{"compound": "Sc₄SbTe₂Se", "space_group": "P2/m, monoclinic", "system": "Sb-121 Mossbauer data", "method": "r²SCAN", "Sb Mössbauer shift δ (w.r.t. InSb) [mm/s]": 1.63, "signed quadrupole coupling constant (QCC) of Sb [mm/s]": -0.13, "electric field gradient V_zz at Sb [×10²¹ V/m²]": 0.30, "(V_xx − V_yy)/V_zz at the Sb site": 0.29}
{"compound": "ScRh2Sb", "space_group": "P4/mmm", "system": "121Sb Mössbauer spectrum", "method": "r²SCAN", "Sb Mössbauer shift δ (w.r.t. InSb) [mm/s]": 1.88, "signed quadrupole coupling constant (QCC) of Sb [mm/s]": -2.93, "electric field gradient V_zz at Sb [×10²¹ V/m²]": 6.68, "(V_xx − V_yy)/V_zz at the Sb site": 0.00}
{"compound": "Rb₃SbAt", "space_group": "C2/m, monoclinic", "system": "Sb-121 Mossbauer data", "method": "r2SCAN+rVV10", "Sb Mössbauer shift δ (w.r.t. InSb) [mm/s]": 0.58, "signed quadrupole coupling constant (QCC) of Sb [mm/s]": -19.24, "electric field gradient V_zz at Sb [×10²¹ V/m²]": 43.9, "(V_xx − V_yy)/V_zz at the Sb site": 0.04}
{"compound": "La₂InSb", "space_group": "Cmcm, orthorhombic", "system": "Sb-121 Mossbauer data", "method": "r2SCAN+rVV10", "Sb Mössbauer shift δ (w.r.t. InSb) [mm/s]": 1.08, "signed quadrupole coupling constant (QCC) of Sb [mm/s]": 1.68, "electric field gradient V_zz at Sb [×10²¹ V/m²]": -3.84, "(V_xx − V_yy)/V_zz at the Sb site": 0.10}